| Formula | System | Method | Remark | Result |
|---|---|---|---|---|
| lithium ad-atom on a single freestanding sheet of 2H-phase MoTe2 | - | dielectric-dependent range-separated hybrid r2SCAN | a charge is only barely stable | most negative stable charge state -1 e |
| amorphous In-Ga-Zn oxide (In:Ga:Zn = 1:4:1) | O atom (bonded to 2 Ga and 1 Zn; 3.72 Å from the defect) at interstitial H (charge -1; as H on metal; nearest metals In at 1.9 Å, Ga at 1.9 Å, Zn at 2.6 Å, Ga at 2.8 Å and Zn at 3.1 Å) | LAK on r2SCAN geometries | such values missed their lab check; a learned potential made the glass; usually not the lowest form at this charge; includes a lasting rearrangement of the glass | electric quadrupole coupling constant C_Q of the O-17 nucleus 4.47 MHz |
| amorphous form of In2O3 | In atom (bonded to 5 O; 3.90 Å from the defect) at interstitial H (charge +1; as a hydroxyl; nearest metals In at 2.4 Å, In at 2.4 Å, In at 2.5 Å, In at 2.7 Å and In at 3.5 Å) | DFT (r2SCAN) | such values missed their lab check, which had only other elements; a learned potential made the glass; the structure isn't a minimum in HSE06 | ¹¹⁵In NQCC (C_Q) 194 MHz; quadrupolar asymmetry 0.57 |
| amorphous MgSiO3 network | one Kr atom, at one cell's bottleneck, in a ring of 3 Mg, 2 Si and 5 O atoms, centred 1.49 Å from the nearest atom of the undisturbed glass, closest contact Kr to O 2.55 Å | PBE0-D3(BJ) on r2SCAN+rVV10 geometries | not checked against measurements; a learned potential made the glass; bonds of the glass change; one of the path's saddles is unconfirmed, so the barrier may be too low; a lower path may be missing | bottleneck energy of the easiest permeation path through the glass, relative to the permeant in vacuum 4.33 eV; diffusion barrier (highest point on the lowest-barrier path through the glass, relative to the lowest-energy site) 3.72 eV |
| Ir(CO)2 adsorbed on an IrSi(011) slab (axes b < a < c), Si-terminated and precovered with 15.3 Si per nm² | surface cell area 1.57 nm² | rev-vdW-DF2 | this method missed its lab check on clean surfaces; the surface itself rearranges; the layer rearranges into a lower form than its reference; an adsorbed state may be short-lived; the layer is metastable | energy of formation from Ir(s), CH4(g), H2O(g) and H2(g) 1.79 eV; adsorption energy difference from the bare surface (positive if weaker) -0.41 eV |
| Si(100)-(2×1), with one H on each dimer atom | band of the Si-H stretch of SiH bonded to three Si (4 modes per cell) at the reacting site before the step Si-H* + Hf(OMe)4 → Si-Hf(OMe)3* + MeOH, 1.2 nm² cell | DFT (PBEsol) | not checked against measurements; rough, from few k-points | IR intensity per cell summed over both in-plane directions 75 km/mol |
| molybdenum (211) surface, bare before adsorption, with 4.1 × 10¹⁴ S atoms/cm² adsorbed | reaction 1/2 S2(g) → S(surface), 0.97 nm² surface cell | r2SCAN+rVV10 | this method missed its lab check; r2SCAN+rVV10's magnetism here may be an artefact | cumulative average reaction energy up to this coverage, starting from zero -3.83 eV; mean energy of reaction for raising the coverage from 2.1 per nm² to this value -3.85 eV |
| Hf0.5Zr0.5O2:Ag (Pca2₁, 6.25% cation-site substitution, 4.69% of O sites vacant for charge balance) | zero stress, single Hf15Zr15Ag2O61 SQS, homogeneous polarization switching via the tetragonal phase | DFT (r2SCAN) | the same calculation in r2SCAN+rVV10 missed its lab check; the tetragonal structure is distorted; real films switch at far lower fields | Ec,int from the path's maximum slope, forward direction 8.6 MV/cm; Ec (intrinsic, max. path slope, backward) 18.8 MV/cm |
| amorphous 5:1:6 indium-gallium-zinc oxide | O atom (bonded to 1 In and 3 Zn at 1.97 to 2.10 Å), non-defective cell, melt-quench realization 5 | HSE06 on r2SCAN geometries | such values missed their lab check; a learned potential made the glass | electric quadrupole coupling constant C_Q of the O-17 nucleus -3.08 MHz |
| bixbyite yttrium(III) oxide | substitutional Ge impurity at the Y site paired with a substitutional N impurity at the O site (Ge_Y–N_O), -2 charge state, on the 6-fold coordinated Y site (Y–O = 2.28 Å) | DFT (r2SCAN) | - | Bader charge on a single Y atom at 3.9 Å from the defect centre 2.19 e; Bader charge on a single O atom at 4.0 Å from the defect centre -1.42 e; Bader charge on a single Y atom at 4.6 Å from the defect centre 2.20 e |
| palladium (111) surface, bare before adsorption, with 11.4 × 10¹⁴ F atoms/cm² adsorbed | removal of one surface atom as Pd(g), 0.79 nm² surface cell | rev-vdW-DF2//r2SCAN+rVV10 | not checked against measurements; a rebuilt layer, which a real surface needn't reach; an upper bound; its electronic state is in doubt; r2SCAN+rVV10's magnetism here may be an artefact | E_rem, lowest value among the sites found, any ligands sourced from the surface 4.16 eV |
| a shorted capacitor of polar (Pca21) Hf0.5Zr0.5O2 (111) between Ru(0001) electrodes | 6 cation planes thick, ordered alloy, hcp Ru strained to fit the film, abrupt single-domain model, polarization counted from cubic fluorite, polarized from bottom to top, with one O vacancy just under cation plane 6 from the bottom (by its place in the cubic fluorite), on a site that is fourfold in the bulk, one per 45 Å², neutral cell, planes counted from the interface that the polarization points away from | r2SCAN+rVV10 | not checked against measurements; the vacancy moved to another sort of site, and these values are for that one | band shift ΔE in cation layer 1 (defective minus pristine, Fermi levels aligned) 0.01 eV; band shift ΔE in cation layer 2 (defective minus pristine, Fermi levels aligned) 0.04 eV; band shift ΔE in cation layer 3 (defective minus pristine, Fermi levels aligned) 0.06 eV; band shift ΔE in cation layer 4 (defective minus pristine, Fermi levels aligned) 0.08 eV; band shift ΔE in cation layer 5 (defective minus pristine, Fermi levels aligned) 0.03 eV; band shift ΔE in cation layer 6 (defective minus pristine, Fermi levels aligned) 0.12 eV |